Simulation summary

## bare TiN(100) surface, surface Ti atom (bonded to 5 N, and to N of the adsorbate; 0.1 Å below the adsorbate-free surface's top heavy atom; one of 2 alike) beside intact adsorbed SiH(NMe2)3, surface coverage 0.86 nm⁻²
r2SCAN+rVV10 results
d_min(Ti–N): 2.02 Å
d_max(Ti–N): 2.28 Å
substrate–adsorbate bond distance d(Ti–N): 2.33 Å